Formula	System	Method	Remark	Result
reaction of adsorbed cyclo[CCH(O)CH2CH2CCHCH2CH] with adsorbed O to adsorbed cyclo[CCH(O)CH2CH2CCHCHCH] and OH on Rh(111)	-	rev-vdW-DF2	-	C-H bond length in the transition state (breaking bond) 1.40 Å; d(H–O) at the transition state for the incipient bond 1.23 Å; magnitude of the imaginary vibrational wavenumber at the saddle point, slab kept rigid 1622 1/cm; Bader charge on the adsorbate in the transition state (net) -1.26 e; ZPE difference between transition state and initial state -0.17 eV
the reaction CH2CH* → CH2C* + H* on Si-terminated C49-TiSi2(021) (axes a < c < b)	-	rev-vdW-DF2	-	C-H bond length in the transition state (breaking bond) 1.60 Å; magnitude of the imaginary vibrational wavenumber at the saddle point, slab kept rigid 973 1/cm; Bader charge on the adsorbate in the transition state (net) -1.67 e; ZPE difference between transition state and initial state -0.18 eV
CH dissociation (CH* → C* + H*) on Mo(110) with atomic oxygen preadsorbed at 10.7 nm⁻²	1.12 nm² cell	rev-vdW-DF2	the layer has a lower arrangement that the search missed; the layer rearranges into a higher form than its reference, and a lower one may exist	C-H bond length in the transition state (breaking bond) 1.48 Å; magnitude of the imaginary vibrational wavenumber at the saddle point, slab kept rigid 804 1/cm; Bader charge on the adsorbate in the transition state (net) -1.34 e; ZPE difference between transition state and initial state -0.12 eV
loss of one H atom from adsorbed CH3C(O)CHC(O)CH2O to the Cu(111) surface, leaving CH3C(O)CHC(O)CHO* and H*	-	rev-vdW-DF2	-	C-H bond length in the transition state (breaking bond) 1.57 Å; magnitude of the imaginary vibrational wavenumber at the saddle point, slab kept rigid 823 1/cm; Bader charge on the adsorbate in the transition state (net) -1.29 e; ZPE difference between transition state and initial state -0.20 eV
reaction Cu(acac)2* → Cu(CH3C(O)CHC(CH2)O)(acac)* + H* on Al-terminated θ-CuAl2(001) precovered with 21.9 Cu per nm²	1.83 nm² cell, acac: acetylacetonate	rev-vdW-DF2	counts from the reactant's rearranged layer; the top may be too high, as its layer is in a higher form than the reactant's; the layer is metastable	C-H bond length in the transition state (breaking bond) 1.63 Å; magnitude of the imaginary vibrational wavenumber at the saddle point, slab kept rigid 1100 1/cm; Bader charge on the adsorbate in the transition state (net) -1.31 e; ZPE difference between transition state and initial state -0.17 eV
reaction Ir(Me-amd)(CO)2* → Ir(CH3NC(CH2)NCH3)(CO)2* + H* on Si-terminated IrSi(011) (axes b < a < c)	Me-amd: N,N'-dimethylacetamidinate	rev-vdW-DF2	-	C-H bond length in the transition state (breaking bond) 1.70 Å; magnitude of the imaginary vibrational wavenumber at the saddle point, slab kept rigid 759 1/cm; Bader charge on the adsorbate in the transition state (net) -1.60 e; ZPE difference between transition state and initial state -0.16 eV
the reaction (CH3)2NNH2* → CH3N(CH2)NH2* + H* on Ir(111)	-	rev-vdW-DF2	-	C-H bond length in the transition state (breaking bond) 1.52 Å; magnitude of the imaginary vibrational wavenumber at the saddle point, slab kept rigid 791 1/cm; Bader charge on the adsorbate in the transition state (net) 0.34 e; ZPE difference between transition state and initial state -0.17 eV
CH3NH2* dissociation into CH2NH2* + H* on ScSi(010) (Sc/Si termination, c < a < b setting)	-	rev-vdW-DF2	-	C-H bond length in the transition state (breaking bond) 1.69 Å; magnitude of the imaginary vibrational wavenumber at the saddle point, slab kept rigid 985 1/cm; Bader charge on the adsorbate in the transition state (net) -0.71 e; ZPE difference between transition state and initial state -0.21 eV